Calculated properties

CuCrO4 (No. 63) / r2SCAN+U with the gap of HSE06, with independent particles / extinction coefficient k of the film at 193 nm: 1.37 / refractive index n of the film at 193 nm: 2.18
Ga2Ti2TaNbO12 (No. 35) / r2SCAN with the gap of HSE06, with independent particles / extinction coefficient k of the film at 193 nm: 1.29 / refractive index n of the film at 193 nm: 2.12
Ta2IrAl3 (No. 194) / r2SCAN, with independent particles / extinction coefficient k of the film at 193 nm: 2.15 / refractive index n of the film at 193 nm: 2.00 / thickness giving an optical density (OD) of 3 at a wavelength of 193 nm: 49 nm
SrLaOs2Ir2Si4 (No. 99) / r2SCAN, with independent particles / extinction coefficient k of the film at 193 nm: 1.82 / refractive index n of the film at 193 nm: 2.03 / thickness giving an optical density (OD) of 3 at a wavelength of 193 nm: 58 nm
schafarzikite-type ZnSb2O4 / r2SCAN+rVV10 with the gap of HSE06, with independent particles / extinction coefficient k of the film at 193 nm: 1.15 / refractive index n of the film at 193 nm: 1.97
Y2Ti2O7 (No. 4) / r2SCAN with the gap of HSE06, with independent particles / extinction coefficient k of the film at 193 nm: 1.24 / refractive index n of the film at 193 nm: 2.39
SnGe3Te4 (No. 160) / r2SCAN+rVV10 with the gap of HSE06, with independent particles / extinction coefficient k of the film at 193 nm: 2.13 / refractive index n of the film at 193 nm: 0.97
Nd2Cd5S8 (P2/m) / r2SCAN with the gap of HSE06, with independent particles / extinction coefficient k of the film at 193 nm: 1.37 / refractive index n of the film at 193 nm: 2.46
AlNbO4 (No. 109) / r2SCAN with the gap of HSE06, with independent particles / extinction coefficient k of the film at 193 nm: 1.48 / refractive index n of the film at 193 nm: 2.24
TiGeVO6 (No. 113) / r2SCAN+U with the gap of HSE06, with independent particles / extinction coefficient k of the film at 193 nm: 1.28 / refractive index n of the film at 193 nm: 2.14
pyrite-type NiS2 (No. 205) / r2SCAN with the gap of HSE06, with independent particles / extinction coefficient k of the film at 193 nm: 1.15 / refractive index n of the film at 193 nm: 2.38
CaBi2O4 (No. 55) / r2SCAN+rVV10 with the gap of HSE06, with independent particles / extinction coefficient k of the film at 193 nm: 1.17 / refractive index n of the film at 193 nm: 2.27
Ba2Cu3O5 (No. 65) / r2SCAN+U with the gap of HSE06, with independent particles / extinction coefficient k of the film at 193 nm: 0.58 / refractive index n of the film at 193 nm: 1.78
InGaSe2Cl2 (P21) / r2SCAN with the gap of HSE06, with independent particles / extinction coefficient k of the film at 193 nm: 1.00 / refractive index n of the film at 193 nm: 2.21
In4GaN5 (No. 82) / r2SCAN+rVV10 with the gap of HSE06, with independent particles / extinction coefficient k of the film at 193 nm: 1.06 / refractive index n of the film at 193 nm: 2.47
BaReOs3Si4 (Pm) / r2SCAN, with independent particles / extinction coefficient k of the film at 193 nm: 1.92 / refractive index n of the film at 193 nm: 1.96 / thickness giving an optical density (OD) of 3 at a wavelength of 193 nm: 55 nm